HSE06 run on C on O's site in a stack of monoclinic HfO2(010) between TiN(001) electrodes with 7.5 more O per nm², 1.0 Å from the electrode's outer plane at interface 1, at a site bonded to 1 Hf + 1 Ti, 9.4×10¹³ per cm² (remark: one site in one model; the defect moves or rebonds away from this site; only its sign was checked against measurements) finished: change in the barrier to electrons at the gate electrode (positive when the effective work function goes up) = -0.11 eV
PBEsol run on Al-for-N substitution in a monoclinic ZrO2(010) stack with TiN(001) electrodes on both sides, 2.4 Å from the electrode surface plane at interface 1, coordinated by 5 Ti, 9.2×10¹³ cm⁻² (remark: one site in one model; the defect moves or rebonds away from this site; includes another atom's leaving its site; includes a wider rearrangement of the stack; the oxide holds a little charge at the Fermi level; only its sign was checked against measurements) finished: change in the barrier to electrons at the gate electrode (positive when the effective work function goes up) = -0.10 eV
PBEsol run on an O vacancy in a stack of monoclinic HfO2(001) between TaN(001) electrodes, 2.0 Å from the electrode's outer plane at interface 1, at a site bonded to 2 Hf + 1 Ta, 7.5×10¹³ per cm² (remark: one site in one model; the defect moves or rebonds away from this site; only its sign was checked against measurements) finished: change in the barrier to electrons at the gate electrode (positive when the effective work function goes up) = 0.05 eV
PBEsol run on La on Zr's site in a stack of orthorhombic Hf0.5Zr0.5O2 between TiN(111) electrodes, 2.5 Å from the electrode's outer plane at interface 1, at a site bonded to 6 O, 6.3×10¹³ per cm² (remark: one site in one model; the oxide holds a little charge at the Fermi level; only its sign was checked against measurements) finished: change in the barrier to electrons at the gate electrode (positive when the effective work function goes up) = 0.01 eV
PBEsol run on Al on W's site in a stack of orthorhombic Hf0.5Zr0.5O2 between W(001) electrodes with 6.0 more O per nm², electrode termination layer at interface 1, bonded to 2 O and 6 W atoms, sheet density 7.5×10¹³/cm² (remark: one site in one model; only its sign was checked against measurements) finished: change in the barrier to electrons at the gate electrode (positive when the effective work function goes up) = -0.11 eV